Simulation summary

Crystal	Space group	Case	Method	Remark	Surface energy [J/m²]
C2 Ga1 Ge1 Hf4	No. 187	(11-20) surface, thickness t = 8.2 Å	r2SCAN+rVV10	doubtful: it includes the strain energy of another functional's geometry	2.57
Mn1 Sb2 Sr1	No. 129	(101) surface, thickness t = 8.1 Å	r²SCAN	not the ground state; doubtful: it includes the strain energy of another functional's geometry	0.68